Computed values

r2SCAN run on Hf8GeSi7 (P-1) finished: theoretical E_gap = 0.00 eV
r2SCAN+rVV10 run on ordered Mg0.25Zn0.75O (I-42m) finished: compression modulus = 146 GPa
r2SCAN run on AlZnSbTe (R3m) finished: electronic part of the relative permittivity at the r²SCAN level = 9.06
r2SCAN run on aluminum germanide (Al5Ge) (Cmmm), (021) surface finished: specific surface energy = 0.83 J/m^2
r2SCAN run on palladium platinum tin sulfide (PdPt8Sn7S8) (P1) finished: ΔEf = -0.54 eV per atom
r2SCAN+rVV10 run on In4AsTe3 (I4/mmm) finished: mass density = 6.85 g/cm^3, energy relative to competing phases = 92 meV atom⁻¹, atomisation energy per atom = 2.97 eV per atom, DOS at EF = 0.32 per eV per atom
r2SCAN+rVV10 run on scandium tin nitride (Sc3SnN) (Pm-3m) finished: mass density = 5.10 g/cm^3, atomisation energy per atom = 5.52 eV per atom, DOS at EF = 0.565 per eV per atom
HSE06 run on Ga5As3Te3 (Cm) finished: theoretical smallest valence-to-conduction band separation at the same k-point = 0.86 eV, theoretical band gap with SOC = 0.72 eV